First-principles data

the gas-phase dissociation VBr⁺ → V⁺ + Br; ωB97M-V//ωB97X-D3(BJ) (remark: not checked against measurements; includes a large, rough spin-orbit shift); dissociation energy at 0 K 2.84 eV
reaction SiH3Br(g) → SiH3(g) + Br(g); ωB97M-V//ωB97X-D3(BJ) (remark: not checked against measurements); bond dissociation energy at 0 K 3.90 eV
AlB2-type BaGa2, r2SCAN structure; r2SCAN + spin-orbit coupling; product ρλ of resistivity and mean free path (constant mean free path, along a) 20.3 ×10⁻¹⁶ Ω m²; product ρλ of resistivity and mean free path (constant mean free path, along c) 69.7 ×10⁻¹⁶ Ω m²; product ρλ of resistivity and mean free path (constant mean free path, from the conductivity's mean over directions) 26.6 ×10⁻¹⁶ Ω m²
elemental silver (Fm-3m), Zn_Ag at the ISF on the (111) plane, relative to its site in the bulk; RPBE on rescaled r2SCAN geometries (VASP) (remark: not checked against measurements); site energy (1.2 Å from the fault's middle, in hexagonal stacking) -0.005 eV; site energy (3.6 Å from the fault's middle, in cubic stacking) 0.002 eV
the reaction cyclo[CH(SiI)CHCHCHCH]* → (Cp)* + SiI* on Si-terminated TiSi(210) (axes b < c < a); harmonic transition-state theory on r2SCAN+rVV10//rev-vdW-DF2 (remark: the same calculation in rev-vdW-DF2 missed its lab check on barriers; the saddle has no imaginary mode on a rigid slab; the saddle is mainly another motion than the bond's breaking); log10 of the forward rate constant in s⁻¹ (200 °C) 7.0; log10 of the forward rate constant in s⁻¹ (300 °C) 7.9; log10 of the forward rate constant in s⁻¹ (400 °C) 8.5; log10 of the backward rate constant in s⁻¹ (300 °C, per site at unit coverages) 7.1
perovskite-phase SrZrO3, (001) film at +3% biaxial strain, space group Pnma; r2SCAN+rVV10 (remark: not checked against measurements); calculated band gap 4.07 eV
gas-phase reaction Ag(hfac)(C2H4) → Ag(hfac) + C2H4, hfac: hexafluoroacetylacetonato; PBE0-D3(BJ) (remark: not checked against measurements); bond dissociation enthalpy at 298 K 119.1 kJ/mol; reaction entropy at 298 K and 1 bar 159 J/(mol K)
molybdenum (Im-3m), freestanding (100) thin film (t = 3.94 nm), 25 atomic layers, 300 K, current along [001]; PBEsol on rescaled r2SCAN geometries (remark: not checked against measurements); ballistic conductance per width 42.7 G₀/nm; ballistic conductance per cross-sectional area 0.847 ×10¹⁵ S/m²; ratio to the bulk's ballistic conductance per area 0.645; ratio to the bulk's conductivity (at the same constant relaxation time) 0.452
clean W(110), reaction SiH2Cl2 → SiH2Cl* + Cl* (dissociative adsorption), 1.13 nm² cell; r2SCAN+rVV10 (remark: not checked against measurements); adsorption energy before reaction (negative if bound) -3.14 eV; reaction energy (from the separated reactants to the product) -3.97 eV
a Ge dangling bond (backed by three O) near the interface of GeO2 on Ge(111), 5.9 Å into the amorphous GeO2 from interface 2, total charge 0, reaction: Ge• + H2 → Ge-H + H; r2SCAN (remark: one path at one site in one model; only H's modes are counted; not checked against measurements); zero-point correction to the forward barrier (with hydrogen) -0.084 eV; zero-point correction to the forward barrier (with deuterium) -0.059 eV; zero-point correction to the reverse barrier (with hydrogen) -0.033 eV; zero-point correction to the reverse barrier (with deuterium) -0.023 eV; zero-point correction to the reaction energy (with hydrogen) -0.051 eV; zero-point correction to the reaction energy (with deuterium) -0.036 eV
reactant-side complex (gas-phase insertion, ScCl3 + SiF2 → Sc(SiClF2)Cl2), singlet; PW6B95-D3(BJ)//ωB97X-D3(BJ) (remark: not checked against measurements); enthalpy at 298 K relative to the separated reactants -109.8 kJ/mol
reactant complex (RC) of the oxidative addition CuCl(g) + HI(g) → CuHClI(g), singlet; ωB97X-D3(BJ); I-H distance (bond that the reaction breaks) 1.61 Å; I-H Mayer bond order (bond that the reaction breaks) 0.96; Cu-I distance (bond that the reaction forms) 2.46 Å; Cu-I Mayer bond order (bond that the reaction forms) 0.63; Cu-H distance (bond that the reaction forms) 3.09 Å; Cu-H Mayer bond order (bond that the reaction forms) 0.00
displacement of 3 H2O from [Pb(H2O)6]²⁺ by Cl⁻ to yield [PbCl(H2O)3]⁺ in water; ωB97M-V/C-PCM//B3LYP-D4 with no outer waters (remark: the same calculation in ωB97M-V/SMD missed its lab check); log10 of the binding constant at 25 °C 8.1
single Al atom adsorbed on graphene; PBEsol (remark: the same calculation in r2SCAN+rVV10 missed its lab check on barriers); hopping diffusion barrier in the easiest direction 0.138 eV
Cu2O(100) with 5.6 bridging OH per nm² (a model of copper's native oxide), reaction O-[C4H12NSi]* + Hf(NMe2)4 → O-Hf(NMe2)3* + [C4H12NSi]NMe2 (Hf(NMe2)4 = tetrakis(dimethylamido)hafnium) at a full inhibitor layer of bis(dimethylamino)dimethylsilane (bound by SiMe2(NMe2)2 + H* → SiC4H12N* + C2H7N; 1.4 per nm²), less one molecule per cell,, 1.43 nm² cell; r2SCAN+rVV10; reacting Si-N distance at the transition state 2.50 Å; reacting Hf-O distance at the transition state 2.19 Å; reacting Si-O distance at the transition state 1.65 Å; reacting Hf-N distance at the transition state 2.16 Å
amorphous In-Ga-Zn oxide (In:Ga:Zn = 1:3:6), O atom (neighbours Ga at 1.85 Å (which has 3 O), Zn at 1.99 Å (4 O), In at 2.17 Å (5 O); 2.41 Å from the defect) at an O vacancy (charge 0; the missing O was bonded to 1 In, 2 Ga and 1 Zn; nearest metals Ga at 1.7 Å, Ga at 1.7 Å, Zn at 1.8 Å, In at 2.7 Å and Ga at 3.2 Å); r2SCAN with half a core hole (remark: such values missed their lab check; a learned potential made the glass); shift of the onset of the O K-edge absorption (relative to the same atom without the defect) -0.45 eV; shift of the centroid of the O K-edge absorption (relative to the same atom without the defect) -0.20 eV